DFT results

compound	symmetry	system	functional	result
TiTa2SiC4	P3m1, trigonal	scandium at the tantalum position (site 1 of 2), sublattice concentration 1/8	AM05	mean density of states in a window of roughly ±0.4 eV centred on EF 0.305 states/eV per atom
In2ZnTi	P4/mmm, tetragonal	manganese at the titanium position, x_Mn = 12.5%	WC	mean density of states in a window of roughly ±0.4 eV centred on EF 0.452 states/eV per atom; spin polarization around the Fermi energy 6.40 %; maximum local spin moment 3.368 Bohr magnetons
V2Ta4C3	P3m1, trigonal	-	DFT-LDA	mean density of states in a window of roughly ±0.4 eV centred on EF 0.458 states/eV per atom
Mg7PdC4	Fd-3m	far pair	r2SCAN meta-GGA	minimum distance between the two palladium atoms 4.686 Å
In2Ti6N	P4/mmm, tetragonal	-	MN15-L	mean density of states in a window of roughly ±0.4 eV centred on EF 1.041 states/eV per atom
TiGeO4	-	thin (100)-oriented layer, around 9 Å in thickness, indices relative to the ordered structure's axes	TM	computed minimum direct band gap 2.889 eV
Ta2IrAl3	P63/mmc	neutral Ir-on-Ta antisite, 36-atom cell	HISS	mean density of states in a window of roughly ±0.4 eV centred on EF 0.362 states/eV per atom
C14 Os2Ce	-	-	r2SCAN meta-GGA	cell volume per atom 18.2 Å3/atom